Calculated properties

According to r2SCAN molecular dynamics, the C knock-on in C (space group Fd-3m) (E_PKA = 61.6 eV, single run, coordination 4 C, 184-atom box, 0 K, recoil angle ≈3° to [110] and 37° to a PKA-to-neighbor bond vector, impact parameter b = 0.1 Å for C 2.5 Å ahead) has a PKA kinetic energy at t = 2.15 fs of 51.40 eV, a PKA kinetic energy at t = 3.27 fs of 43.68 eV, a PKA kinetic energy at t = 4.9 fs of 37.50 eV, a PKA kinetic energy at t = 7.16 fs of 17.69 eV, a PKA kinetic energy at t = 10.89 fs of 10.04 eV and a PKA kinetic energy at t = 16.48 fs of 6.96 eV.

According to r2SCAN molecular dynamics, a recoiling N atom in Si3N4 (β-Si3N4 structure, off the threefold axes, bonded to 3 Si, 182-atom cell at 0 K, kicked about 3° off the line of one of its bonds, towards that neighbour, 3° from pointing at a bonded neighbour, 90° from the c axis, on a line that passes 0.1 Å from the Si atom 1.7 Å ahead, one trajectory after a recoil of 46.9 eV) has a PKA kinetic energy at t = 2.66 fs of 27.48 eV, a PKA kinetic energy at t = 3.6 fs of 9.65 eV, a PKA kinetic energy at t = 5.36 fs of 2.11 eV, a PKA kinetic energy at t = 8.17 fs of 9.60 eV, a PKA kinetic energy at t = 12.01 fs of 11.90 eV and a PKA kinetic energy at t = 17.83 fs of 8.84 eV.

At the r2SCAN molecular dynamics level, the Mg knock-on in MgO (magnesium oxide) (space group Fm-3m) (struck atom bonded to 6 O, 97.2 eV transferred, single event, 184 atoms per cell, 0 K, initial momentum along [-0.1 0.11 -1], 8° off the direction to a bonded atom, O lying 2.1 Å downrange at a lateral offset of 0.3 Å) shows a PKA kinetic energy at t = 3.25 fs of 82.95 eV, a PKA kinetic energy at t = 4.5 fs of 55.98 eV, a PKA kinetic energy at t = 6.9 fs of 16.77 eV, a PKA kinetic energy at t = 10.3 fs of 11.09 eV, a PKA kinetic energy at t = 15.1 fs of 7.57 eV and a PKA kinetic energy at t = 22.96 fs of 3.07 eV.

According to r2SCAN molecular dynamics, the N knock-on in AlN (aluminum nitride) (space group P6₃mc) (wurtzite, PKA bonded to 4 Al, 192-atom supercell at 0 K, recoil direction [0.19 0.81 -1 0.17], 14° from the direction to a bonded neighbor, impact parameter 0.4 Å with the Al atom 1.8 Å ahead, single trajectory at a PKA energy of 61.6 eV) has a PKA kinetic energy at t = 2.32 fs of 50.46 eV, a PKA kinetic energy at t = 3.52 fs of 28.45 eV, a PKA kinetic energy at t = 5.47 fs of 11.74 eV, a PKA kinetic energy at t = 8.27 fs of 18.16 eV, a PKA kinetic energy at t = 11.83 fs of 16.09 eV and a PKA kinetic energy at t = 17.12 fs of 13.32 eV.

According to r2SCAN molecular dynamics, the O knock-on in HfO₂ (hafnium oxide) (monoclinic baddeleyite, a < b < c, β = 99°, PKA site CN = 4 (Hf), N = 192 atoms, T = 0 K, recoil angle ≈ 3° to [001] and 50° to a bonded neighbor's direction, O atom 2.6 Å ahead at impact parameter 0.2 Å, E_PKA = 20.6 eV, one MD run) (remark: may be off, as a trajectory didn't conserve energy well) has a PKA kinetic energy at t = 27.36 fs of 1.44 eV, a PKA kinetic energy at t = 41.97 fs of 0.18 eV, a PKA kinetic energy at t = 62.26 fs of 0.42 eV, a PKA kinetic energy at t = 95.95 fs of 0.33 eV, a PKA kinetic energy at t = 140.44 fs of 0.43 eV and a PKA kinetic energy at t = 209.15 fs of 0.05 eV.

According to r2SCAN molecular dynamics, the O knock-on in SiO₂ (α-quartz lattice, CN = 2 (Si), N_atoms = 180, T = 0 K, angle of recoil to [000-1] ≈ 3°, to an outward bond vector = 45°, impact parameter b = 1.2 Å for Si at 1.1 Å along the recoil direction, E_PKA = 20.6 eV, single run) has a PKA kinetic energy at t = 2.9 fs of 17.83 eV, a PKA kinetic energy at t = 3.67 fs of 16.52 eV, a PKA kinetic energy at t = 6.14 fs of 14.05 eV, a PKA kinetic energy at t = 8.76 fs of 12.93 eV, a PKA kinetic energy at t = 12.53 fs of 9.93 eV and a PKA kinetic energy at t = 19.43 fs of 5.73 eV.

According to r2SCAN molecular dynamics, the C knock-on in SiC (space group F-43m) (E_recoil = 29.7 eV, single run, T = 0 K, N = 184 atoms, CN = 4 (Si), PKA direction [-0.08 -1 -0.75], 33° off the PKA→Si bond vector, impact parameter b = 0.5 Å to C 3.0 Å ahead) has a PKA kinetic energy at t = 2.58 fs of 25.08 eV, a PKA kinetic energy at t = 3.63 fs of 20.66 eV, a PKA kinetic energy at t = 4.73 fs of 16.51 eV, a PKA kinetic energy at t = 7.28 fs of 15.45 eV, a PKA kinetic energy at t = 10.84 fs of 13.24 eV and a PKA kinetic energy at t = 16.28 fs of 6.39 eV.

At the r2SCAN molecular dynamics level, the Ge knock-on in SiGe (space group F-43m) (144-atom simulation box at 0 K, one trajectory at recoil energy 27.1 eV, 4 bonded Si neighbours, knock-on direction tilted approx. 3° from [110] and 33° from the direction towards one of them, Ge atom 3.9 Å forward along the recoil axis and 0.2 Å off it) shows a PKA kinetic energy at t = 5.31 fs of 25.71 eV, a PKA kinetic energy at t = 8.05 fs of 23.81 eV, a PKA kinetic energy at t = 12.42 fs of 19.87 eV, a PKA kinetic energy at t = 18.9 fs of 16.06 eV, a PKA kinetic energy at t = 25.92 fs of 13.59 eV and a PKA kinetic energy at t = 38.96 fs of 5.34 eV.